rhombohedral Hf6 N1 O1 in R-3, neutral Hf monovacancy (VHf), 32-atom cell, chemical potentials of the pure elements / HSE06 (remark: doubtful: it includes the strain energy of another functional's geometry) / formation energy 3.70 eV
Hf2AgZn2 in P4/mbm, neutral Hf vacancy, 30-atom cell, from the pure elements / HSE06 (remark: doubtful: it includes the strain energy of another functional's geometry) / formation energy 2.84 eV
monoclinic Al3 Ga3 In2 N8 in Cm, neutral N monovacancy (VN) (site 1 of 8), 32-atom cell, chemical potentials of the pure elements / PET-OMat-S (machine-learned potential) / formation energy 3.11 eV
hexagonal Ge2 Hf1 Rh3 in P6_3/mmc, neutral Hf on the Rh site (HfRh) (14-fold site), 36-atom cell, chemical potentials of the pure elements / PET-MAD-S 1.6 (machine-learned potential) / formation energy 0.19 eV
trigonal Cs1 F6 Hg1 Rb1 in P3m1, neutral interstitial F (F_i), 27-atom cell, chemical potentials of the pure elements / HSE06 (remark: doubtful: it includes the strain energy of another functional's geometry) / formation energy -0.71 eV
monoclinic Bi3 S3 Sb1 Te3 in Cm, neutral S monovacancy (VS) (next to 3 Sb), 30-atom cell, chemical potentials of the pure elements / rVV10 / formation energy 1.60 eV
Ba2PdSn3 in Fmmm, neutral Ba vacancy (next to 4 Pd and 8 Sn), 24-atom cell, from the pure elements / MS-B86bl (remark: doubtful: it includes the strain energy of another functional's geometry) / formation energy 3.37 eV
tetragonal Hf9 In2 Ti1 in P4/mmm, neutral Ti on the In site (TiIn), 24-atom cell, chemical potentials of the pure elements / SevenNet-l3i5 (machine-learned potential) / formation energy 0.65 eV
cubic C6 Co1 Cs2 Li1 N6 in Fm-3m, neutral Cs monovacancy (VCs), 32-atom cell, chemical potentials of the pure elements / MACE-MPA-0 (machine-learned potential) / formation energy 3.80 eV
rhombohedral Cd5 Pb1 Se6 in R3, neutral Se monovacancy (VSe) (site 3 of 4), 24-atom cell, chemical potentials of the pure elements / PET-MAD-S 1.6+D3(BJ) (machine-learned potential) / formation energy 2.69 eV
orthorhombic Li1 S1 Se1 Tl1 in I2_12_12_1, neutral S on the Se site (SSe), 32-atom cell, chemical potentials of the pure elements / PET-OMAD-S (machine-learned potential) / formation energy -0.09 eV
monoclinic Au7 Ba1 Pd5 in C2, neutral Au monovacancy (VAu) (next to 8 Au, 1 Ba and 5 Pd), 26-atom cell, chemical potentials of the pure elements / vdW-DF2 (remark: doubtful: it includes the strain energy of another functional's geometry) / formation energy -0.24 eV
trigonal Mg1 S3 Zn2 in P31m, neutral S monovacancy (VS) (next to 2 Mg and 2 Zn), 36-atom cell, chemical potentials of the pure elements / r2SCAN / formation energy 4.15 eV
tetragonal Ca2 Ge2 Ni1 Ru1 in P-4m2, neutral Ge on the Ca site (GeCa), 24-atom cell, chemical potentials of the pure elements / PET-MAD-S 1.6 (machine-learned potential) / formation energy 1.85 eV
tetragonal Au4 Pt5 in I4/mmm, neutral Pt monovacancy (VPt) (next to 6 Au and 6 Pt), 27-atom host supercell, Pt-rich regime / HSE06 (remark: doubtful: it includes the strain energy of another functional's geometry) / formation energy 0.94 eV
rhombohedral B1 N4 P1 Si1 in R3, neutral Si on the P site (SiP), 49-atom cell, chemical potentials of the pure elements / r2SCAN / formation energy 0.56 eV
hexagonal Au1 Cu2 in P6_3/mmc, neutral Cu monovacancy (VCu) (6-fold site), 36-atom host supercell, Cu-rich regime / HSE06 (remark: doubtful: it includes the strain energy of another functional's geometry) / formation energy 0.27 eV
hexagonal Bi3 Ga3 Sc10 in P-62m, neutral O interstitial defect (O_i), 32-atom cell, chemical potentials of the pure elements / SOGGA (remark: doubtful: it includes the strain energy of another functional's geometry) / formation energy -5.72 eV
hexagonal Pd3 Pt3 Zn1 in P6_3/m, neutral O interstitial defect (O_i), 28-atom cell, chemical potentials of the pure elements / HSE06 (remark: doubtful: it includes the strain energy of another functional's geometry) / formation energy 1.28 eV
MgZn5S5Se in P3m1, neutral Se vacancy, 48-atom cell, from the pure elements / PET-OMat-S (machine-learned potential) / formation energy 3.38 eV
orthorhombic Al1 In1 P2 in Aem2, neutral interstitial Al (Al_i), 32-atom cell, chemical potentials of the pure elements / r2SCAN / formation energy 3.87 eV
triclinic Al1 In4 P2 Sb3 in P1, neutral P monovacancy (VP) (next to 4 In), 30-atom cell, chemical potentials of the pure elements / PBEsol+D3(BJ) (remark: doubtful: it includes the strain energy of another functional's geometry) / formation energy 2.11 eV
orthorhombic La2 Ni1 Y1 in Pnma, neutral La on the Y site (LaY), 32-atom cell, chemical potentials of the pure elements / PET-OMat-S (machine-learned potential) / formation energy 0.01 eV
monoclinic Ga1 Ir4 Y4 in C2/m, neutral Ir monovacancy (VIr) (10-fold site), 27-atom cell, chemical potentials of the pure elements / BEEF-vdW (remark: doubtful: it includes the strain energy of another functional's geometry) / formation energy 1.54 eV
monoclinic Rh3 W1 in C2/m, neutral Rh monovacancy (VRh) (site 2 of 3), 32-atom host supercell, Rh-rich regime / PET-OMat-S (machine-learned potential) / formation energy 2.77 eV
hexagonal Bi1 Se2 Ti1 in P-6m2, neutral Ti on the Bi site (TiBi), 36-atom cell, chemical potentials of the pure elements / GAM (remark: doubtful: it includes the strain energy of another functional's geometry) / formation energy 0.19 eV
monoclinic Cd2 Hg1 Mg3 S6 in Cm, neutral Cd monovacancy (VCd) (site 2 of 2), 36-atom cell, chemical potentials of the pure elements / HSE06 (remark: doubtful: it includes the strain energy of another functional's geometry) / formation energy 5.19 eV
Mo2C in Pnnm, neutral Mo vacancy, 24-atom cell, Mo-rich / LDA (remark: doubtful: it includes the strain energy of another functional's geometry) / formation energy 3.24 eV
Pt3NiAl4 in P4/mmm, neutral Ni vacancy, 32-atom cell, from the pure elements / r2SCAN / formation energy 0.91 eV
tetragonal Rh4 Si3 Sr1 in P4/mmm, neutral interstitial Si (Si_i), 32-atom cell, chemical potentials of the pure elements / r2SCAN / formation energy -1.03 eV
NiAuZn6 in P4/mmm, neutral Au vacancy, 32-atom cell, from the pure elements / PBEsol / formation energy 0.93 eV
tetragonal Co2 Ta1 Ti1 in P4/mmm, neutral Ti on the Ta site (TiTa), 32-atom cell, chemical potentials of the pure elements / r2SCAN / formation energy -0.20 eV